Simulation summary

compound & space group & system & functional & remark & result \\
\hline
TiCr$_2$MgO$_6$ & R3 & - & r2SCAN+U & - & highest magnetic moment on any atom 2.46 μ_B; magnetic polarization J 0.70 T; FM stabilisation energy against the most favourable competing order 2 meV per magnetic atom \\
Rb2KAlP2 & Ibam & - & r2SCAN+rVV10 & - & crystallographic density D$_x$ 2.79 g/cm3; energy above the convex hull of competing phases -13 meV atom⁻¹; E$_{coh}$ per atom 2.87 eV/atom \\
Co$_4$Cs$_3$Se$_4$Cl$_2$ & I4/mmm & - & r2SCAN+rVV10 & the magnetic order is undecided & magnetic moment per atom 0.0 Bohr magnetons per atom \\
Cs$_3$NiO$_5$C & P$\bar{1}$ & - & r2SCAN+U & - & computed smallest direct band-gap energy E$_g$,dir 1.60 eV \\
WSrRa$_2$O$_6$ & I4/m & - & r²SCAN & - & computed band gap 3.3 eV \\
NaSO$_3$F·H$_2$O & Cc & - & DD-r2SCANH & - & DD-r2SCANH minimum direct gap minus fundamental gap 0.00 eV \\
Mn4PdAu & P4/mmm & - & r²SCAN & - & magnetic moment per atom 0.0 Bohr magnetons per atom \\
HfMgO$_3$ & R$\bar{3}$ & - & r2SCAN0 & - & magnetic moment per atom 0.0 Bohr magnetons per atom \\
ordered Rb$_{0.5}$K$_{0.5}$Br & Fm$\bar{3}$m & - & r2SCAN0 & - & computed band gap 6.3 eV \\
ScMgYSe$_4$ & Imma & - & r²SCAN & - & crystallographic density D$_x$ 4.24 g/cm3; energy above the convex hull of competing phases 10 meV atom⁻¹; E$_{coh}$ per atom 4.75 eV/atom \\
VNF & P4$_2$/m & - & GGA-PBE & - & magnetic moment per atom 0.3 Bohr magnetons per atom \\
TlAgS & Pnma & gap: HSE06, wavelength: 589, thickness: 500 & r2SCAN with independent particles and HSE06's gap, where absorption reaches 1 per μm & - & threshold energy hν for an absorption coefficient of 1 per micron 1.64 eV \\